rigid-ion Morse (force field) run on BaSrTiO4 [I4mm, tetragonal], (100)-oriented surface, 7.9 Å thick finished: surface energy γ = 1.07 J/m^2
PET-OMat-S (machine-learned potential) run on CoAgSn2 [Pmn2_1, orthorhombic], (010)-oriented surface, 20.7 Å thick finished: surface energy γ = 0.51 J/m^2
DFT (PBE) run on CaHfO2Te [I4mm, tetragonal], (100)-oriented surface, 7.6 Å thick finished: surface energy γ = 0.53 J/m^2
DFT-LDA run on Na3As-type sodium antimonide, (0001)-oriented surface, 4.7 Å thick (remark: doubtful: it includes the strain energy of another functional's geometry) finished: surface energy γ = 0.33 J/m^2
DFT (PBE) run on Cs2CuNbSe4 [Fddd, orthorhombic], (100)-oriented surface, 4.3 Å thick (remark: doubtful: it includes the strain energy of another functional's geometry) finished: surface energy γ = 0.77 J/m^2
MACE-MPA-0 (machine-learned potential) run on InAl3As4 [Cm], (010) surface, 4.1 Å film finished: surface energy γ = 0.53 J/m^2
DFT (PBEsol) run on indium monotelluride [I4/mcm, tetragonal], (101)-oriented surface, 8.1 Å thick finished: surface energy γ = 0.42 J/m^2
revPBE run on zinc-blende boron phosphide [F-43m, cubic], (110)-oriented surface, 4.8 Å thick (remark: doubtful: it includes the strain energy of another functional's geometry) finished: surface energy γ = 1.86 J/m^2